Calculated properties

When BrCl5Cs2Si [I4mm, No. 107] is calculated with PBE0, the calculated E_gap is 4.86 eV.

When RuSn2 [I4/mcm, No. 140] (ε_biax = +1% in the (110) plane) is calculated with PET-OMAD-S (machine-learned potential) (remark: without LO-TO splitting), the maximum zone-center phonon frequency (no LO-TO splitting) is 227 cm^-1.